Simulation summary

r²SCAN+rVV10 gives FrNpTe2 in P63/mmc, No. 194 an electrons per atom (filled shells, Np 6d) of 1.9, an electrons per atom (filled shells, Np 5f) of 4.2, a band centre from the valence band top (filled shells, Np 5f) of -0.84 eV, an electrons per atom (filled shells, Te 5s) of 1.7, a band centre from the valence band top (filled shells, Te 5s) of -10.80 eV and an electrons per atom (filled shells, Te 5p) of 4.7.

r²SCAN+rVV10 predicts that Ga3AsSe3 in Cm, No. 8 has an electrons per atom (filled shells, Ga 4s) of 1.0, a band centre from the valence band top (filled shells, Ga 4s) of -7.61 eV, an electrons per atom (filled shells, Ga 4p) of 1.8, an electrons per atom (filled shells, As 4s) of 1.4, a band centre from the valence band top (filled shells, As 4s) of -11.35 eV and an electrons per atom (filled shells, As 4p) of 3.7.

r2SCAN gives Lu2Ni2In in P4/mbm, No. 127 an electrons per atom (filled shells, Lu 5d) of 2.3, a band centre from the Fermi level (filled shells, Lu 5d) of -2.41 eV, an electrons per atom (filled shells, Lu 4f) of 14, a band centre from the Fermi level (filled shells, Lu 4f) of -4.62 eV, an electrons per atom (filled shells, Ni 3d) of 8.9 and a band centre from the Fermi level (filled shells, Ni 3d) of -1.78 eV.

r2SCAN gives Pd3AgAu4 in I4/mmm, No. 139 an electrons per atom (filled shells, Pd 4d) of 9.5, a band centre from the Fermi level (filled shells, Pd 4d) of -2.02 eV, an electrons per atom (filled shells, Ag 4d) of 9.9, a band centre from the Fermi level (filled shells, Ag 4d) of -4.24 eV, an electrons per atom (filled shells, Au 5d) of 9.7 and a band centre from the Fermi level (filled shells, Au 5d) of -4.03 eV.